At the TASK level, H interstitial near the interface of SiO2 and Si0.5Ge0.5(001) strained to Si (within amorphous SiO2, 1.1 Å off interface 2, attached to 2 Si in charge state q = +1, to 1 Si in charge state q = -1) (remark: one site in one model; shallow levels aren't counted; its rebonding leaves an atom further out short of a bond; its depth differs with its charge) shows a stable charge with the Fermi level at the VBM of Si0.5Ge0.5 of 0.00 e and a stable charge with the Fermi level at the CBM of Si0.5Ge0.5 of -1 e.